DFT results

DFT (PBEsol) run on HgCd2MgO4 [Cmmm] finished: calculated VBM–CBM gap = 0.0 eV
DFT (PBEsol) run on Au2YSi2 [I4/mmm] (remark: without LO-TO splitting) finished: highest-frequency Γ mode without LO–TO splitting = 488 cm^-1
HSE06 hybrid DFT run on Cs2Li4Br3Cl3 [I222] finished: mean interatomic distance between chlorine and its 2 nearest neighbouring atoms = 2.411 angstrom
DFT-LDA run on AlIn2BAs4 [Amm2], P = 4 GPa (remark: without LO-TO splitting) finished: highest-frequency Γ mode without LO–TO splitting = 570 cm^-1